First-principles data

crystal, space group, system, functional, calculated band gap [eV]
V2Mo, I4/mmm, "(110) surface, 12.8 Å film", HSE06, 0.0
Pt2Pd2Sn, C2/m, -, rev-vdW-DF2, 0.0